Calculated properties

SrY2S2F4 in I4/mmm by r2SCAN => ΔE_f -3.62 eV atom⁻¹
Mn6Cu3Ga in #99 by r2SCAN => site magnetic moment (max.) 3.74 μ_B, magnetic polarization J 0.01 T, magnitude of the spin polarisation P at the Fermi energy 8 %, min(E_non-FM) − E_FM -250 meV per magnetic atom